First-principles data

Compound  Space group  Case  Functional  Distance from the Cd atom to its nearest neighbour, O (charge +3) [Å]  Displacement of the Cd atom from the lattice site (charge +3) [Å]  Distance from the Cd atom to its nearest neighbour, O (charge +2) [Å]  Displacement of the Cd atom from the lattice site (charge +2) [Å]  Distance from the Cd atom to its nearest neighbour, O (charge +1) [Å]  Displacement of the Cd atom from the lattice site (charge +1) [Å]
ferroelectric LiNbO3  R3c  Cd on Nb's site  HSE  2.12  0.42  2.12  0.39  2.13  0.30